{"compound": "TlGaPAs", "space_group": "R3m", "system": "neutral H interstitial, 28-atom cell, from the pure elements", "method": "PBEsol+D3", "remark": "doubtful: it includes the strain energy of another functional's geometry", "formation energy [eV]": 0.92}
{"compound": "ordered Sn₀.₀₆₂₅Si₀.₄₃₇₅Ge₀.₅", "space_group": "I-4m2", "system": "neutral Sn-on-Ge antisite (SnGe) (next to 3 Si and 1 Sn), 32 atoms per supercell", "method": "GFN1-xTB (tight binding)", "calculated gap between filled and empty levels [eV]": 0.114}
{"compound": "β-cristobalite SiO2", "space_group": "I-42d", "system": "(110) surface, 8.8 Å film", "method": "PBEsol", "ionization energy [eV]": 8.18, "lab value": "SiO2 (amorphous): ionisation energy 9.4 eV"}
{"compound": "WTiC", "space_group": "P3m1", "system": "(11-20) face, thickness t = 7.5 Å", "method": "PBEsol", "work function [eV]": 3.71}
{"compound": "Li₄NF", "space_group": "I4₁/a", "method": "PBEsol+D3", "elastic constant C11 [GPa]": 93.97, "elastic constant C12 [GPa]": 40.61, "elastic constant C13 [GPa]": 23.87, "elastic constant C33 [GPa]": 127.3, "elastic constant C44 [GPa]": 30.69}
{"compound": "AlIn₅N₆", "space_group": "P3m1", "system": "substitutional C on the N site (CN) (site 1 of 6), 1/18 substitution", "method": "r2SCAN", "substitution energy [eV]": 3.16}
{"compound": "face-centered cubic elemental magnesium", "system": "neutral Mg interstitial (Mgᵢ), supercell size: 27 atoms, reference: pure elements", "method": "PBEsol", "formation energy [eV]": 2.37}
{"compound": "1T-platinum ditelluride", "method": "PBE", "remark": "doubtful", "density of states within about 0.4 eV of the Fermi level [states/eV per atom]": 0.376}